We ran r2SCAN+rVV10 on initially bare 4H-SiC(112̄0) after adsorption of 3.7 HBr per nm² (1.07 nm² cell) (remark: from a provisional projection) and found that its mean ICOHP of the intact back bonds to Si before the modification (surface C bonded to 1 H of the added atoms) is -8.53 eV and its mean ICOHP of the intact back bonds to Si after the modification (surface C bonded to 1 H of the added atoms) is -7.33 eV.